DFT results

BiO2 [C2/c], (11-1) surface, slab: large
functional: the study of adsorption in HSE06+D4 (starting from r2SCAN's structures)
adsorption energy E_ads of OH calculated using HSE06 with the D4 dispersion correction: 1.18 eV

K1 O8 Sb3(0001) surface [P-3m1, No. 164], slab: large
functional: the study of adsorption in HSE06+D4 (starting from r2SCAN's structures)
adsorption energy E_ads of OH calculated using HSE06 with the D4 dispersion correction: 2.34 eV

B3 Cr1 Mn2 O9(100) surface [C2/c, No. 15], slab: large
functional: the study of adsorption in HSE06+D4 (starting from r2SCAN's structures)
adsorption energy E_ads of OH calculated using HSE06 with the D4 dispersion correction: 1.40 eV

Cu1 Ni2 Ti1(0001) surface [P63/mmc, No. 194]
functional: the study of adsorption in HSE06+D4 (starting from r2SCAN's structures)
remark: on one of two sides that nearly tie
adsorption energy E_ads of OH calculated using HSE06 with the D4 dispersion correction: -0.07 eV

rutile GeO2 [P42/mnm], (100) surface, slab: large
functional: the study of adsorption in HSE06+D4 (starting from r2SCAN's structures)
adsorption energy E_ads of OH calculated using HSE06 with the D4 dispersion correction: 1.92 eV

tetragonal Y2Ge2O7(001) surface, slab: large
functional: the study of adsorption in HSE06+D4 (starting from r2SCAN's structures)
adsorption energy E_ads of OH calculated using HSE06 with the D4 dispersion correction: 1.38 eV

Mn1 Mo2 O12 Sc2(100) surface [Pbcn, No. 60], slab: large
functional: the study of adsorption in HSE06+D4 (starting from r2SCAN's structures)
adsorption energy E_ads of OH calculated using HSE06 with the D4 dispersion correction: 2.16 eV

ε-Bi2O3(110) surface, slab: large
functional: the study of adsorption in HSE06+D4 (starting from r2SCAN's structures)
adsorption energy E_ads of OH calculated using HSE06 with the D4 dispersion correction: 1.92 eV

Ag1 Au3 Cu4(101) surface [I4/mmm, No. 139]
functional: the study of adsorption in HSE06+D4 (starting from r2SCAN's structures)
remark: on one of two sides that nearly tie
adsorption energy E_ads of OH calculated using HSE06 with the D4 dispersion correction: 0.16 eV
HSE06-D4 adsorption energy of O relative to that of OH: 1.44 eV

Gd2 La4 O9(20-1) surface [C2/m, No. 12], slab: large
functional: the study of adsorption in HSE06+D4 (starting from r2SCAN's structures)
adsorption energy E_ads of OH calculated using HSE06 with the D4 dispersion correction: 1.65 eV

Ni5 O15 Ta4(0001) surface [P-3, No. 147], slab: large
functional: the study of adsorption in HSE06+D4 (starting from r2SCAN's structures)
adsorption energy E_ads of OH calculated using HSE06 with the D4 dispersion correction: 1.24 eV

Al5 Bi3 O12(110) surface [Ia-3d, No. 230]
functional: the study of adsorption in HSE06+D4 (starting from r2SCAN's structures)
adsorption energy E_ads of OH calculated using HSE06 with the D4 dispersion correction: 1.00 eV

LiBiO3 [C2/m], (001) surface, slab: large
functional: the study of adsorption in HSE06+D4 (starting from r2SCAN's structures)
adsorption energy E_ads of OH calculated using HSE06 with the D4 dispersion correction: 2.47 eV

O12 Pb3 Sr1 Tl1 V3(001) surface [P-1, No. 2], slab: large
functional: the study of adsorption in HSE06+D4 (starting from r2SCAN's structures)
adsorption energy E_ads of OH calculated using HSE06 with the D4 dispersion correction: 1.82 eV

B-Nb2O5(111) surface
functional: the study of adsorption in HSE06+D4 (starting from r2SCAN's structures)
adsorption energy E_ads of OH calculated using HSE06 with the D4 dispersion correction: 1.81 eV